| compound | system | method | remark | result |
|---|---|---|---|---|
| bilayer of ZrSSe (Se-Zr-S from the bottom) on PtSe2 in AbC BaC stacking | registry given bottom first, anions in caps, strained to a shared lattice constant a | optB86b-vdW | not checked against measurements | electrostatic potential step (vacuum above minus below) -12.0 mV; interlayer shear mode of rigid layers 17.1 cm-1; interlayer breathing mode of rigid layers 32.1 cm-1 |
| bilayer of boron phosphide on MoSSe (S-Mo-Se from the bottom) in AbA Bc stacking | registry given bottom first, anions in caps, strained to a shared lattice constant a | HSE06-D3(BJ) on r2SCAN+rVV10 geometries | not checked against measurements | electrostatic potential step (vacuum above minus below) 910.6 mV |
| SMoSe/SeMoS bilayer of Janus MoSSe in the AbA BcB configuration | at 4 GPa vertical pressure, sites listed from the bottom up, capitals for anions | rev-vdW-DF2 | not checked against measurements | electrostatic potential step (vacuum above minus below) -79.6 mV; interlayer shear mode of rigid layers 29.8 cm-1; interlayer breathing mode of rigid layers 51.3 cm-1; splitting of the top two valence bands at K 100 meV; mean electrostatic potential at the upper layer's atoms minus the lower's -73.5 mV |
| bilayer of GaSe-type GaInS2 (S-Ga-In-S from the bottom) on PtSe2 in AbC AbbA stacking | registry given bottom first, anions in caps, strained to a shared lattice constant a | HSE06-D3(BJ) on r2SCAN+rVV10 geometries | not checked against measurements | electrostatic potential step (vacuum above minus below) -323.0 mV |
| a bilayer of BiTeBr (Te-Bi-Br from the bottom) on BiTeBr (Br-Bi-Te from the bottom) in AcB CaB stacking | sites lettered from the bottom, anions in capitals | HSE06-D3(BJ) on r2SCAN+rVV10 geometries | not checked against measurements | electrostatic potential step (vacuum above minus below) -33.2 mV |
| bilayer of WSiGeN4 (N-Si-N-W-N-Ge-N from the bottom) in AbBcBbA BcCaCcB stacking | stacking notation starts at the bottom, capitals mark anions | HSE06-D3(BJ) on r2SCAN+rVV10 geometries | not checked against measurements | electrostatic potential step (vacuum above minus below) -909.5 mV |
| bilayer of GaSe-type In2SeTe (Se-In-In-Te from the bottom) in AbbA BccB stacking | stacking notation starts at the bottom, capitals mark anions | optB86b-vdW | not checked against measurements | electrostatic potential step (vacuum above minus below) 481.7 mV; interlayer shear mode of rigid layers 13.3 cm-1; interlayer breathing mode of rigid layers 21.9 cm-1 |
| bilayer ZnBr2 on HfSe2 (CdI2-type, parallel, AbC BcA) | registry given bottom first, anions in caps, strained to a shared lattice constant a | HSE06-D3(BJ) on r2SCAN+rVV10 geometries | not checked against measurements | electrostatic potential step (vacuum above minus below) 38.2 mV |
| SnSSe (S-Sn-Se from the top) on HfSe2 halfway between AbC AcB and AbC BaC stacking | registry given bottom first, anions in caps, strained to a shared lattice constant a | rev-vdW-DF2 | not checked against measurements | electrostatic potential step (vacuum above minus below) -333.6 mV |
| parallel bilayer of CdI2-type ZnBr2 on PtSe2 midway between AbC AbC and AbC BcA stacking | registry given bottom first, anions in caps, strained to a shared lattice constant a | rev-vdW-DF2 | not checked against measurements | electrostatic potential step (vacuum above minus below) 178.2 mV |
| AbC/BcA-stacked ZrSSe over SnSe2 (Se, Zr and S planes from the bottom up) | registry given bottom first, anions in caps, strained to a shared lattice constant a | rev-vdW-DF2 | not checked against measurements | electrostatic potential step (vacuum above minus below) 129.3 mV; interlayer shear mode of rigid layers 12.9 cm-1; interlayer breathing mode of rigid layers 30.7 cm-1 |
| a bilayer of PtSSe (Se-Pt-S from the bottom) on HfS2 midway between AbC AcB and AbC BaC stacking | sites lettered from the bottom, anions in capitals, strained to a common lattice | optB86b-vdW | not checked against measurements | electrostatic potential step (vacuum above minus below) -719.3 mV |